* Cu in #225, Al_Cu + B_i defect complex, supercell with 108 lattice sites: PBEsol on rescaled r2SCAN geometries (remark: not checked against measurements; the lone B has another site of nearly the same energy; may not be converged with the k-mesh) binding energy (most stable structure identified, positive for attraction and negative for repulsion) 0.002 eV
* amorphous In-Ga-Zn oxide (In:Ga:Zn = 2:1:2), In atom (bonded to 5 O at 2.10 to 2.25 Å), defect-free, quenched sample 1: LAK on r2SCAN geometries (remark: such values missed their lab check, which had only other elements; a learned potential made the glass) ¹¹⁵In nuclear quadrupole coupling constant (C_Q) 189 MHz
* Lu3Ni6Si2 in Im-3m, r2SCAN structure: LAK average Fermi velocity 2.53 ×10⁵ m/s
* a-Si3N4 (F: 4.3 nm⁻², NH: 4.3 nm⁻²), inhibitor layer of (dimethylamino)trimethylsilane (bound by SiMe3(NMe2) → SiC3H9* + C2H6N*, opening a bond of the surface), 1.16 nm² surface unit cell: HSE06-D3(BJ)//r2SCAN+rVV10 (remark: r2SCAN+rVV10 missed its lab check on layers' densities and losses; another form might fill its gaps; one patch of a glass that a learned potential made; the slab has a lower form; this layer may not form) saturated surface coverage, with filling stopped when sites run out or the energy gain per further molecule is more than 0.6 eV below that of the first 0.9 molecules per nm²
* Sb6 cluster on Ru(0001), adsorbed without reacting with the surface: GGA-PBEsol (remark: the same calculation in r2SCAN+rVV10 missed its lab check; a larger cell may hold a lower, longer shape) energy of the heaped or upright form less the flat-lying form 2.95 eV
* gas-phase reaction tmeda → CH3N(CH3)CHCH2 + HN(CH3)2, tmeda: tetramethylethylenediamine: transition-state theory on ωB97M-V//PBE0-D3(BJ) with Lindemann falloff (remark: this method missed its lab check on main-group rates) common logarithm of the gas-phase rate coefficient in s⁻¹ at 300 °C, N2 pressure 100 Pa -10.1
* silicon (100)-(2×1) surface in which every dimer carries one NH2 group and one hydrogen atom (NH2 always on the same side of the row), butanethiol adsorbed, 1.18 nm² slab cell, gas phase at 10 Pa: transition-state theory on r2SCAN+rVV10 (remark: not checked against measurements) base-10 logarithm of the equilibrium fractional coverage of the intact adsorbate at 250 °C, without reactions -8.0
* α-cristobalite SiO2(101) slab terminated by 4.9 single Si–OH groups per nm² of surface, etch step (*O)3SiH + HF(g) + H2O(g) → (*O)2SiHF + *OH + H2O(g) (HF breaking the Si-O back bond, with H2O as the proton's relay), 1.63 nm² supercell: transition-state theory on r2SCAN+rVV10 (remark: this method missed its lab check on barriers; the products lie above the transition state) base-10 logarithm of the first-order rate constant in s⁻¹ for reaction of the adsorbed reactant at 25 °C -6.5, base-10 logarithm of the first-order rate constant in s⁻¹ for reaction of the adsorbed reactant at 250 °C 1.2, base-10 logarithm of the first-order rate constant in s⁻¹ for reaction of the adsorbed reactant at 600 °C 5.3
* gas-phase reaction B(NHtBu)3 → B(NH2)(NHtBu)2 + Me2C=CH2: CCSD(T)//PBE0-D3(BJ) (remark: not checked against measurements) enthalpy of activation at 298 K (one step) 283.5 kJ/mol
* Si dangling bond (backed by two Si and one O) with added F near the interface of HfO2/SiO2 on Si(001) (model 2), interface 4 (lower Si(001) face in contact with SiO2), 0.6 Å into the Si: r²SCAN (remark: one site in one model; the site was built around H, so may be tight; a lower structure may be missing; not checked against measurements) E_bind of F (isolated-atom reference, positive = stable against loss of the atom), same charge 0 with and without the atom 6.31 eV, binding energy referenced to a single F atom in vacuum (p-type limit with EF at the Si VBM, positive for exothermic binding) 6.31 eV, F detachment energy to a free atom (electron chemical potential at Si midgap, positive if bound) 6.31 eV, F detachment energy to a free atom (electron chemical potential at the Si conduction band bottom, positive if bound) 6.31 eV
* indium zinc oxide (amorphous, 2 In per 1 Zn), O atom (bonded to 1 In and 2 Zn; 3.52 Å from the defect) at an O vacancy holding one H (charge +1; as H on metal; the missing O was bonded to 2 In and 2 Zn; nearest metals In at 2.1 Å, Zn at 2.2 Å, Zn at 2.6 Å, In at 2.6 Å and Zn at 3.3 Å): r²SCAN (remark: not checked against measurements; a learned potential made the glass; without the cell's charged background, about 0.2 eV higher per unit of positive charge; with the core hole its sign may differ) O 1s XPS binding energy shift (initial-state approximation) referenced to the mean of all O sites in the defect-free film -0.09 eV, initial-state contribution to the O 1s binding energy shift, referenced to the same atom with no defect present 0.12 eV
* indium gallium oxide (amorphous, 3 In per 1 Ga), O atom (bonded to 3 Ga; 2.64 Å from the defect) at an O vacancy holding two H (charge 0; as two H on metals; the missing O was bonded to 1 In and 2 Ga; nearest metals Ga at 1.8 Å, In at 2.2 Å, Ga at 2.5 Å, Ga at 2.9 Å and Ga at 3.5 Å): LAK on r2SCAN geometries (remark: such values missed their lab check; a learned potential made the glass) C_Q(¹⁷O) 5.71 MHz
* amorphous InGaZnO4 with a low mass density of 4.75 g cm⁻³, O atom (bonded to 1 Ga and 2 Zn at 1.84 to 2.00 Å), defect-free, melt-quenched sample 1: r²SCAN (remark: such values missed their lab check; a learned potential made the glass) C_Q(¹⁷O) 5.47 MHz, EFG tensor asymmetry 0.54
* chlorine–gallium neutral-atom pair in isolation, lowest state found, E(AB) − E(A) − E(B): scalar-relativistic LDA (remark: not checked against measurements) potential energy of interaction with the atoms 0.2 Å apart 9887.8 eV, potential energy of interaction with the atoms 0.25 Å apart 6121.0 eV, potential energy of interaction with the atoms 0.3 Å apart 3941.6 eV, potential energy of interaction with the atoms 0.35 Å apart 2657.9 eV, potential energy of interaction with the atoms 0.4 Å apart 1874.0 eV, potential energy of interaction with the atoms 0.45 Å apart 1370.9 eV
* gas-phase dissociation Hf(tBu)(OMe)3 → Hf(OMe)3 + tBu: r2SCAN-D4//ωB97X-D3(BJ) (remark: not checked against measurements) BDE at 0 K 2.61 eV
* Ta in #229, (6 5 -1)-oriented surface, vicinal to (110), no surface reconstruction: r2SCAN+rVV10 on rescaled PBEsol geometries (remark: not checked against measurements; run without spin, though a magnetic state lies lower) work function φ 4.60 eV
* substitutional N on one Al site 1.1 Å below the Al-terminated Al3Ta(110) surface, nitrogen relaxes away from the ideal site: rev-vdW-DF2 (remark: this method missed its lab check on pure metals; metastable, as a structure with a displaced host atom lies lower) substitutional impurity formation energy (μ_N set by gaseous NH3 minus 3/2 H2, μ_Al by bulk solid Al) 2.11 eV, E_seg (vs. equivalent site 4.0 Å deep, negative when this site is preferred) 0.42 eV
* cobalt–hafnium neutral-atom pair in isolation, lowest of the calculated electronic states: scalar-relativistic r2SCAN energy of the highest occupied orbital at an internuclear distance of 0.3 Å -5.12 eV, energy of the highest occupied orbital at an internuclear distance of 0.35 Å -6.60 eV, energy of the highest occupied orbital at an internuclear distance of 0.4 Å -5.49 eV, energy of the highest occupied orbital at an internuclear distance of 0.45 Å -4.88 eV, energy of the highest occupied orbital at an internuclear distance of 0.5 Å -4.47 eV, energy of the highest occupied orbital at an internuclear distance of 0.6 Å -3.72 eV
* pristine amorphous Al2O3 surface, reaction Al* + TiF4(g) → [1 Ti in Al's place, with 1 F adsorbed]* + AlF3(g) at a top Al atom (originally bonded to 3 O), surface unit cell of 1.11 nm²: rev-vdW-DF2//r2SCAN+rVV10 (remark: not checked against measurements; one patch of a glass that a learned potential made) ΔE of the conversion reaction -0.51 eV
* Nb/N co-substituted polar orthorhombic ZrO2, Nb at 6.25% of the cation sublattice and N at 3.12% of the anion sublattice, at zero stress, single quasirandom Zr30Nb2O62N2 supercell without domain walls, tensor axes: 1 long axis, 3 along P (P = 0 in fluorite): GGA-PBEsol (remark: not checked against measurements) d33 -2.1 pm/V, d31 -3.3 pm/V, d32 -3.4 pm/V, d15 -4.2 pm/V, d24 10.7 pm/V, d33,f (clamped film, along c) -4.22 pm/V
* amorphous multicomponent oxide with In, Ga and Zn cations in a mole ratio of 2:1:3, In atom (bonded to 4 O at 2.03 to 2.20 Å), defect-free, melt-quenched sample 2: LAK on r2SCAN geometries (remark: such values missed their lab check, which had only other elements; a learned potential made the glass) ¹¹⁵In nuclear quadrupole coupling constant (C_Q) 232 MHz
* CH3N(C)CH2CN(CH)CH3* → CH3N(C)CH2C* + CH3NCH* on Ni(111): RPBE//rev-vdW-DF2 activation energy (Ea) relative to the adsorbed reactant state 0.53 eV
* amorphous In2O3, In atom (bonded to 5 O at 2.10 to 2.18 Å), defect-free, melt-quenched sample 3: LAK on r2SCAN geometries (remark: such values missed their lab check, which had only other elements; a learned potential made the glass) ¹¹⁵In nuclear quadrupole coupling constant (C_Q) -126 MHz
* the gas-phase dissociative electron attachment e⁻ + ZrMeF → ZrF + CH3⁻: PBE0-D3(BJ)//ωB97X-D3(BJ) (remark: not checked against measurements; a ground state's spin is unsure) thermochemical reaction threshold ΔE(0 K) 3.25 eV